Relaxed structures from a DFT study of interstitial Zn at the As core of the 30° Shockley partial in AlAs (F-43m)

They can include metastable forms and reference structures, such as a clean host or a free molecule. Learned potentials proposed many of the starting structures, and made any amorphous part.

The defect in the dipole's cell (Al288As288Zn, charge +1, net moment 1 μB), relaxed in r2SCAN:
577
Lattice="21.4726 -19.6914 0.9582 20.3661 19.6914 -0.876 0 0 16.0645" pbc="T T T"
As 12.513 9.417 -0.378
Al 14.85 10.226 -0.256
Al 28.769 10.24 -0.313
As 17.218 6.143 -0.206
As 24.186 6.134 -0.173
Al 19.542 6.954 -0.173
Al 26.495 6.952 -0.23
As 19.514 9.411 -0.188
As 26.465 9.407 -0.233
Al 21.834 10.226 -0.182
As 14.876 12.691 -0.233
Al 17.21 13.506 -0.157
Al 24.15 13.502 -0.176
As 21.947 2.857 -0.091
Al 17.288 3.688 -0.139
Al 24.254 3.679 -0.116
As 21.836 12.685 -0.147
As 17.272 15.967 -0.071
As 24.175 15.962 -0.1
Al 15.232 0.418 0.037
Al 22.076 0.402 0.033
Al 19.606 16.804 -0.043
As 12.98 -0.454 0.116
Al 26.911 -2.868 0.228
Al 13.012 -2.917 0.274
As 29.341 -6.954 0.384
As 31.687 -3.602 0.375
Al 10.742 -6.297 0.467
Al 31.669 -6.094 0.475
As 10.773 -3.882 0.479
As 8.402 -7.01 0.596
Al 6.109 -2.893 0.721
Al 34.045 -2.855 0.812
As 6.176 -0.422 0.865
Al 3.926 0.441 0.959
As 41.266 -0.424 1.068
Al 38.975 0.416 1.122
As 34.255 -0.396 1.194
As 4.237 2.886 1.206
Al 6.599 3.681 1.278
As 6.654 6.144 1.373
Al 34.577 3.768 1.466
As 34.591 6.209 1.508
Al 9 6.932 1.552
Al 11.346 10.258 1.608
As 11.438 2.817 1.662
As 32.258 3.045 1.661
As 13.707 6.137 1.707
Al 29.95 7.014 1.656
As 29.939 9.457 1.677
As 9.571 -0.614 1.843
Al 13.761 3.677 1.782
Al 27.707 3.695 1.829
As 20.707 6.135 1.843
As 27.66 6.151 1.774
Al 16.038 6.954 1.789
Al 23.023 6.95 1.834
As 16.022 9.414 1.765
As 22.992 9.406 1.823
Al 18.351 10.228 1.819
Al 25.305 10.221 1.783
As 25.298 12.675 1.816
As 18.46 2.863 1.891
As 25.415 2.86 1.898
Al 20.776 3.679 1.904
As 18.365 12.689 1.853
Al 20.689 13.509 1.871
Al 23.06 16.805 1.935
As 23.26 -0.422 2.044
As 30.118 -0.424 1.999
Al 25.56 0.406 2.012
As 20.74 15.969 1.956
As 16.313 -0.415 2.092
Al 11.758 0.396 2.051
Al 18.614 0.411 2.05
Al 32.261 0.675 2.108
As 18.761 -16.814 2.201
Al 21.078 -15.982 2.167
As 21.144 -13.523 2.245
As 21.083 -3.691 2.181
Al 16.441 -2.871 2.205
Al 23.399 -2.876 2.186
Al 16.537 -12.682 2.303
Al 23.468 -12.704 2.256
As 16.535 -10.23 2.33
As 23.493 -10.243 2.282
Al 18.85 -9.418 2.284
Al 25.821 -9.431 2.327
As 18.826 -6.962 2.267
As 25.815 -6.968 2.298
Al 14.184 -6.164 2.345
Al 21.143 -6.148 2.25
As 14.143 -3.706 2.298
As 28.104 -3.686 2.277
Al 30.433 -2.858 2.327
Al 28.143 -6.151 2.369
Al 9.557 -2.997 2.419
As 30.495 -10.28 2.468
Al 11.896 -9.451 2.459
As 11.885 -7.006 2.49
As 32.839 -6.952 2.514
Al 7.239 -6.204 2.618
Al 35.184 -6.171 2.723
As 7.252 -3.757 2.679
As 35.239 -3.705 2.806
Al 7.512 0.407 2.791
Al 37.596 -2.895 2.903
As 2.839 -0.422 2.971
Al 0.549 0.421 3.028
As 37.817 -0.436 3.109
Al 35.541 0.404 3.182
As 7.815 2.827 3.276
As 35.681 2.87 3.436
Al 33.436 7.005 3.537
Al 10.185 3.593 3.603
As 10.181 6.077 3.589
As 12.513 9.415 3.64
Al 31.107 3.844 3.678
As 31.103 6.267 3.663
Al 12.511 6.938 3.693
Al 28.777 10.247 3.701
As 14.948 2.858 3.828
As 28.866 2.877 3.836
As 17.213 6.135 3.811
As 24.189 6.138 3.841
Al 19.538 6.95 3.845
Al 26.496 6.964 3.786
As 19.515 9.409 3.829
As 26.47 9.418 3.782
Al 14.848 10.231 3.762
Al 21.836 10.227 3.835
As 14.869 12.699 3.787
Al 24.162 13.509 3.84
As 21.946 2.858 3.922
Al 17.277 3.677 3.881
Al 24.249 3.682 3.899
As 21.845 12.688 3.869
Al 17.204 13.507 3.863
As 24.212 15.972 3.915
Al 22.093 0.404 4.039
Al 28.961 0.413 3.999
As 17.259 15.969 3.955
Al 19.592 16.802 3.975
As 19.796 -0.419 4.054
As 26.683 -0.426 4.057
Al 15.099 0.409 4.068
As 22.222 -16.81 4.168
Al 17.622 -15.983 4.226
Al 24.554 -15.982 4.18
As 17.609 -3.695 4.211
As 24.578 -3.698 4.216
Al 19.915 -2.873 4.179
As 12.776 -0.431 4.164
As 17.673 -13.523 4.297
As 24.627 -13.523 4.265
Al 19.99 -12.701 4.261
Al 26.962 -12.712 4.331
As 20.004 -10.241 4.289
As 26.995 -10.246 4.347
Al 15.377 -9.424 4.349
Al 22.325 -9.425 4.287
As 15.355 -6.972 4.339
As 22.309 -6.967 4.267
Al 17.664 -6.15 4.276
Al 24.633 -6.156 4.293
Al 12.961 -2.884 4.292
Al 26.898 -2.876 4.254
As 13.07 -10.248 4.44
As 29.342 -6.954 4.401
As 31.7 -3.611 4.395
Al 29.33 -9.433 4.453
Al 10.696 -6.162 4.486
Al 31.673 -6.104 4.493
As 10.659 -3.685 4.495
As 8.396 -6.994 4.611
Al 6.167 -2.897 4.729
Al 34.069 -2.879 4.812
As 6.397 -0.432 4.84
Al 4.073 0.416 4.951
As 41.211 -0.424 5.09
Al 32.233 0.675 5.082
As 34.374 -0.437 5.183
Al 38.919 0.417 5.158
As 4.262 2.873 5.216
Al 6.613 3.676 5.278
As 6.662 6.14 5.38
Al 34.584 3.764 5.466
As 34.592 6.206 5.525
As 32.274 3.024 5.644
Al 9.004 6.932 5.562
Al 11.346 10.259 5.625
As 11.401 2.794 5.694
As 13.697 6.122 5.727
Al 29.943 7.023 5.692
As 29.936 9.463 5.698
Al 13.742 3.657 5.805
Al 27.695 3.701 5.834
As 27.654 6.156 5.789
Al 16.031 6.945 5.805
As 16.019 9.408 5.778
As 22.992 9.404 5.84
Al 18.349 10.224 5.834
Al 25.305 10.217 5.802
As 25.295 12.671 5.837
As 18.464 2.862 5.905
As 25.405 2.86 5.913
Al 20.779 3.678 5.921
As 20.709 6.134 5.859
Al 23.024 6.949 5.85
As 18.366 12.685 5.865
Al 20.69 13.508 5.883
Al 23.063 16.808 5.938
As 30.231 -0.386 5.988
Al 18.625 0.409 6.039
Al 25.524 0.405 6.048
As 20.744 15.969 5.963
As 16.328 -0.42 6.054
As 23.233 -0.426 6.069
As 18.748 -16.814 6.222
Al 21.069 -15.983 6.186
As 21.079 -3.694 6.201
Al 16.441 -2.875 6.207
Al 23.393 -2.879 6.206
Al 11.647 0.385 6.215
As 21.14 -13.523 6.262
Al 16.537 -12.683 6.32
Al 23.464 -12.7 6.272
As 16.534 -10.23 6.35
As 23.492 -10.24 6.298
Al 18.848 -9.419 6.303
Al 25.822 -9.428 6.345
As 18.823 -6.963 6.287
As 25.819 -6.964 6.315
Al 14.187 -6.168 6.348
Al 21.14 -6.15 6.269
As 14.142 -3.712 6.281
As 28.118 -3.674 6.293
Al 30.449 -2.831 6.338
Al 11.895 -9.453 6.45
As 11.885 -7.009 6.447
Al 28.149 -6.143 6.387
As 30.497 -10.281 6.482
As 32.837 -6.951 6.535
Al 7.236 -6.213 6.642
Al 9.54 -2.997 6.603
Al 35.177 -6.158 6.747
As 7.236 -3.768 6.725
As 35.221 -3.689 6.845
Al 37.576 -2.881 6.927
As 2.859 -0.416 6.928
Al 0.564 0.421 7.003
Al 7.386 0.432 6.961
As 9.564 -0.603 7.149
As 37.732 -0.417 7.146
Al 35.437 0.45 7.275
As 7.78 2.856 7.307
As 35.657 2.9 7.466
Al 10.165 3.605 7.626
As 10.174 6.085 7.607
Al 33.429 7.005 7.554
Al 31.104 3.768 7.684
As 31.112 6.213 7.668
Al 12.508 6.94 7.708
As 12.513 9.416 7.656
Al 28.768 10.24 7.721
As 14.966 2.859 7.841
As 28.844 2.888 7.84
As 17.218 6.142 7.827
Al 26.494 6.953 7.809
As 19.514 9.41 7.845
As 26.465 9.407 7.801
Al 14.849 10.23 7.775
As 14.874 12.696 7.798
As 21.946 2.856 7.942
Al 17.287 3.686 7.894
Al 24.253 3.678 7.922
As 24.186 6.134 7.86
Al 19.542 6.952 7.861
Al 21.834 10.225 7.852
As 21.836 12.684 7.886
Al 17.208 13.509 7.874
Al 24.15 13.502 7.856
As 24.174 15.961 7.934
As 26.72 -0.416 8.045
Al 29.007 0.445 7.96
As 17.269 15.971 7.959
Al 19.602 16.806 7.985
As 12.972 -0.455 8.138
As 19.769 -0.417 8.075
Al 15.226 0.415 8.065
Al 22.074 0.401 8.064
As 22.226 -16.811 8.178
Al 17.609 -15.982 8.247
Al 24.559 -15.984 8.185
As 17.595 -3.691 8.227
As 24.583 -3.694 8.23
Al 19.905 -2.872 8.196
As 17.67 -13.522 8.315
As 24.629 -13.524 8.274
Al 19.987 -12.702 8.278
Al 26.965 -12.72 8.341
As 20.005 -10.242 8.306
Al 22.326 -9.425 8.304
As 22.312 -6.966 8.282
Al 24.635 -6.153 8.308
Al 17.656 -6.149 8.293
Al 13.012 -2.916 8.305
Al 26.904 -2.868 8.266
As 26.996 -10.252 8.362
Al 15.368 -9.423 8.366
As 15.343 -6.968 8.356
As 29.34 -6.957 8.418
As 31.69 -3.606 8.414
As 13.053 -10.235 8.454
Al 29.329 -9.435 8.467
Al 10.742 -6.296 8.495
Al 31.668 -6.095 8.51
As 10.771 -3.881 8.493
As 8.402 -7.01 8.628
Al 6.107 -2.893 8.746
Al 34.044 -2.823 8.852
As 6.167 -0.422 8.899
Al 3.919 0.442 8.99
As 41.249 -0.421 9.084
Al 38.952 0.415 9.144
As 34.199 -0.374 9.233
As 4.234 2.886 9.24
Al 6.595 3.684 9.306
As 6.654 6.146 9.407
Al 34.543 3.758 9.507
As 34.587 6.202 9.542
Al 9 6.933 9.583
Al 11.345 10.261 9.641
As 11.437 2.822 9.694
As 32.237 3.022 9.67
As 13.707 6.138 9.74
Al 29.953 7.009 9.694
As 29.94 9.453 9.709
Al 13.765 3.679 9.813
As 27.663 6.146 9.808
Al 16.039 6.955 9.82
As 16.021 9.416 9.795
Al 25.307 10.22 9.818
As 25.298 12.676 9.849
As 9.57 -0.604 9.877
As 18.463 2.862 9.923
As 25.42 2.858 9.933
Al 20.779 3.678 9.939
Al 27.717 3.688 9.875
As 20.709 6.135 9.876
Al 23.025 6.95 9.869
As 22.993 9.406 9.856
Al 18.35 10.229 9.85
As 18.362 12.69 9.884
Al 20.686 13.51 9.902
As 30.081 -0.433 9.975
As 20.733 15.97 9.986
Al 23.052 16.806 9.964
As 16.324 -0.417 10.115
As 23.257 -0.423 10.077
Al 11.789 0.413 10.078
Al 18.624 0.41 10.081
Al 25.559 0.403 10.052
As 18.752 -16.816 10.233
Al 21.07 -15.984 10.197
As 21.082 -3.692 10.213
Al 16.447 -2.873 10.237
Al 23.397 -2.877 10.219
As 21.141 -13.525 10.276
Al 16.53 -12.686 10.337
Al 23.465 -12.706 10.286
As 23.49 -10.246 10.314
Al 18.848 -9.42 10.316
As 18.825 -6.963 10.298
As 25.811 -6.973 10.33
Al 21.141 -6.149 10.282
As 14.147 -3.708 10.326
As 28.096 -3.694 10.31
Al 30.416 -2.84 10.349
Al 32.212 0.67 10.33
As 16.533 -10.233 10.362
Al 25.818 -9.434 10.359
Al 14.188 -6.167 10.377
Al 28.138 -6.154 10.402
Al 9.554 -3.033 10.432
As 30.495 -10.28 10.5
Al 11.898 -9.457 10.491
As 11.889 -7.011 10.515
As 32.839 -6.949 10.548
Al 7.239 -6.207 10.65
As 7.245 -3.755 10.713
Al 35.182 -6.162 10.755
As 35.237 -3.698 10.838
Al 7.474 0.42 10.832
Al 37.591 -2.887 10.935
As 2.816 -0.42 10.993
Al 0.529 0.422 11.05
As 37.81 -0.431 11.136
Al 35.515 0.378 11.225
As 7.81 2.832 11.309
As 35.663 2.858 11.468
Al 10.184 3.595 11.635
As 10.18 6.078 11.621
Al 33.434 7.002 11.57
Al 31.141 3.827 11.713
As 31.105 6.258 11.697
Al 12.511 6.94 11.725
As 12.512 9.416 11.672
Al 28.78 10.24 11.735
As 17.215 6.137 11.843
Al 26.502 6.959 11.82
As 26.472 9.415 11.815
Al 14.847 10.232 11.792
As 14.868 12.699 11.817
As 14.954 2.86 11.86
As 28.89 2.859 11.867
Al 17.284 3.681 11.912
Al 24.257 3.679 11.934
As 24.193 6.136 11.875
Al 19.54 6.952 11.877
As 19.515 9.411 11.86
Al 21.836 10.228 11.867
As 21.843 12.689 11.9
Al 17.202 13.509 11.894
Al 24.159 13.509 11.872
As 24.203 15.973 11.946
Al 28.991 0.384 12.02
As 21.952 2.858 11.956
As 17.256 15.971 11.985
Al 19.587 16.804 12.007
As 19.803 -0.418 12.089
As 26.693 -0.424 12.091
Al 15.144 0.416 12.1
Al 22.102 0.404 12.076
As 22.215 -16.81 12.198
Al 24.547 -15.98 12.21
As 17.612 -3.695 12.243
As 24.576 -3.699 12.249
Al 19.919 -2.873 12.212
As 12.816 -0.426 12.197
Al 17.6 -15.99 12.256
As 17.67 -13.527 12.329
As 24.624 -13.521 12.296
Al 19.985 -12.703 12.292
As 20.002 -10.243 12.321
Al 22.323 -9.427 12.319
As 22.307 -6.968 12.299
Al 17.667 -6.151 12.308
Al 24.631 -6.157 12.324
Al 12.982 -2.891 12.325
Al 26.895 -2.873 12.285
Al 26.959 -12.71 12.363
As 26.995 -10.244 12.38
Al 15.379 -9.426 12.382
As 15.358 -6.973 12.371
As 29.344 -6.951 12.432
As 31.703 -3.593 12.419
As 13.072 -10.25 12.472
Al 29.33 -9.429 12.484
Al 10.703 -6.195 12.518
Al 31.672 -6.085 12.521
As 10.67 -3.701 12.525
Zn 9.69 -0.743 12.513
As 8.396 -6.998 12.643
Al 6.152 -2.894 12.762
Al 34.08 -2.857 12.851
As 6.34 -0.422 12.873
Al 32.279 0.667 12.93
Al 4.022 0.424 12.983
As 41.209 -0.423 13.122
Al 38.918 0.416 13.184
As 4.252 2.877 13.248
As 34.418 -0.444 13.268
Al 6.606 3.678 13.312
As 6.659 6.141 13.413
Al 34.57 3.763 13.498
As 34.597 6.207 13.558
Al 9.002 6.932 13.595
As 11.41 2.807 13.727
As 32.285 2.997 13.691
Al 29.951 7.014 13.723
As 29.939 9.457 13.733
Al 11.345 10.263 13.656
Al 13.753 3.663 13.839
As 13.699 6.126 13.759
As 27.661 6.147 13.822
Al 16.034 6.948 13.836
As 16.02 9.41 13.809
Al 25.306 10.217 13.833
As 18.467 2.864 13.937
As 25.418 2.859 13.948
Al 27.715 3.689 13.857
As 20.71 6.135 13.891
Al 23.026 6.949 13.881
As 22.992 9.405 13.871
Al 18.349 10.225 13.865
As 18.365 12.686 13.897
As 25.294 12.672 13.868
Al 20.688 13.508 13.916
As 30.285 -0.364 14.02
Al 20.782 3.679 13.952
As 20.74 15.969 13.995
Al 23.058 16.809 13.973
As 16.341 -0.421 14.094
As 23.248 -0.423 14.109
Al 18.635 0.411 14.075
Al 25.546 0.403 14.084
As 18.743 -16.814 14.249
Al 21.063 -15.982 14.216
As 21.081 -3.692 14.236
Al 16.447 -2.877 14.24
Al 23.396 -2.877 14.238
As 21.139 -13.522 14.293
Al 23.463 -12.699 14.304
As 23.492 -10.238 14.33
Al 18.85 -9.418 14.335
As 18.825 -6.961 14.32
As 25.82 -6.962 14.346
Al 21.142 -6.148 14.302
As 14.148 -3.715 14.318
As 28.123 -3.672 14.32
Al 11.696 0.415 14.259
Al 16.538 -12.682 14.351
As 16.536 -10.229 14.383
Al 25.822 -9.426 14.377
Al 14.192 -6.172 14.38
Al 28.15 -6.138 14.415
Al 30.447 -2.801 14.354
As 30.496 -10.28 14.514
Al 11.898 -9.459 14.483
As 11.891 -7.014 14.485
As 32.836 -6.947 14.563
Al 7.236 -6.215 14.675
Al 9.54 -3.034 14.654
Al 35.179 -6.165 14.78
As 7.229 -3.767 14.755
As 35.228 -3.7 14.876
Al 37.58 -2.881 14.962
As 2.845 -0.416 14.97
Al 0.555 0.422 15.039
Al 7.361 0.442 14.983
As 9.565 -0.598 15.161
As 37.772 -0.421 15.195
Al 35.486 0.449 15.288
As 7.784 2.857 15.336
As 35.669 2.9 15.492
As 10.174 6.085 15.639
Al 33.432 7.008 15.581
Al 10.171 3.605 15.667
Al 31.121 3.761 15.697
As 31.119 6.208 15.708
Al 12.508 6.941 15.741
As 14.969 2.861 15.875
As 28.859 2.888 15.879
Al 29.051 0.445 15.977
As 19.77 -0.416 16.113
As 26.754 -0.414 16.091
As 22.223 -16.81 16.208
Al 24.555 -15.981 16.22
Al 19.906 -2.871 16.23
Al 17.616 -15.98 16.279
As 17.675 -13.52 16.347
As 24.627 -13.522 16.307
Al 19.99 -12.699 16.311
As 20.008 -10.24 16.338
Al 22.328 -9.423 16.336
As 22.315 -6.964 16.315
Al 24.638 -6.15 16.339
Al 17.657 -6.148 16.326
As 17.596 -3.69 16.262
As 24.588 -3.69 16.263
Al 26.964 -12.719 16.375
As 26.996 -10.251 16.394
Al 15.369 -9.422 16.398
As 15.344 -6.966 16.391
As 13.055 -10.233 16.49
Al 29.33 -9.433 16.499
